First-principles data

ScVO$_3$ (Pnma, No. 62); HSE06; computed minimum vertical gap between the valence and conduction bands 2.73 eV
Hg3Ga2S6 (P21), no spin; r2SCAN; computed minimum vertical gap between the valence and conduction bands 1.44 eV
YSc2AlO6 (Cmc21); HSE06; computed minimum vertical gap between the valence and conduction bands 6.22 eV; computed band-gap energy (incl. SOC) 6.07 eV
Sr2CaFeSi4O12 (C2); HSE06; computed minimum vertical gap between the valence and conduction bands 4.11 eV
BaSi$_4$O$_9$ (C2/m, No. 12); PBE0; computed minimum vertical gap between the valence and conduction bands 7.49 eV; computed band-gap energy (incl. SOC) 7.39 eV; mass per unit volume 3.16 g/cm³; E$_{compound}$ − E$_{competing}$ phases 17 meV per atom
Cs$_3$K$_2$Mg$_4$F$_{13}$ (I4/mmm, No. 139); HSE06; computed minimum vertical gap between the valence and conduction bands 8.81 eV
MgZnBeTe$_3$ (Cc, No. 9); HSEsol; computed minimum vertical gap between the valence and conduction bands 3.06 eV; computed band-gap energy (incl. SOC) 2.69 eV; mass per unit volume 4.88 g/cm³; E$_{compound}$ − E$_{competing}$ phases 24 meV per atom
CsAcSiO4 (Pnma); HSE06; computed minimum vertical gap between the valence and conduction bands 6.33 eV
La$_4$Ti$_4$O$_{12}$NF (F$\bar{4}$3m, No. 216); r2SCAN+U; computed minimum vertical gap between the valence and conduction bands 3.35 eV
Mg2Sn3Se5S3 (P213); HSE06; computed minimum vertical gap between the valence and conduction bands 1.45 eV
RbMgBi (P4/nmm, No. 129); HSE06; computed minimum vertical gap between the valence and conduction bands 1.01 eV
Cd2Sn2TeI6 (P-3m1); r2SCAN+rVV10; computed minimum vertical gap between the valence and conduction bands 1.26 eV
K$_2$SiO$_3$ (Cmcm, No. 63); HSE06; computed minimum vertical gap between the valence and conduction bands 5.58 eV; mass per unit volume 2.55 g/cm³; E$_{compound}$ − E$_{competing}$ phases 15 meV per atom; vs experiment: K2SiO3 (orthorhombic): density 2.417 g/cm³
CsLa2PaO6 (P-3m1); HSE06; computed minimum vertical gap between the valence and conduction bands 4.57 eV; computed band-gap energy (incl. SOC) 4.55 eV; mass per unit volume 7.20 g/cm³; E$_{compound}$ − E$_{competing}$ phases 14 meV per atom
Zn$_2$GaPN$_4$ (I$\bar{4}$, No. 82); HSE06; computed minimum vertical gap between the valence and conduction bands 4.46 eV; computed band-gap energy (incl. SOC) 3.93 eV
WO$_3$ (P6$_3$, No. 173); HSE06; computed minimum vertical gap between the valence and conduction bands 3.35 eV; vs experiment: WO3 (P21/c): smallest direct gap 3.5 eV (direct optical gap, photoelectrochemical)